First-principles data

compound	space group	system	method	result
2H-VS2	-	-	DFT-r2SCAN	net magnetic moment μ 0.3 μ_B/atom
ZrTiO4	P2/c	-3% biaxial strain in the (010) plane	DFT-PBEsol	harmonic mean of the directional hole effective masses 1.667 m0; strain energy 26.41 meV/atom; average in-plane stress (σ_xx + σ_yy)/2 (tensile > 0) -13.92 GPa
ordered Mg0.5Hg0.25Zn0.25S	Cm, no. 8	(010)-plane biaxial strain: -3%	GLLB-SC	calculated minimum direct band gap 2.696 eV
BaCd2P2	P-3m1	+3% biaxial strain in the (11-20) plane, other dimensions held	DFT-PBEsol	softest optical mode frequency at q = 0 (negative if unstable) 61.75 cm^-1